CHCCH adsorbed on CoSi2(110) exposing both Co and Si atoms | r2SCAN+rVV10//rev-vdW-DF2 (remark: the same calculation in rev-vdW-DF2 missed its lab check) | energy of formation from CH4(g) and H2(g) 4.34 eV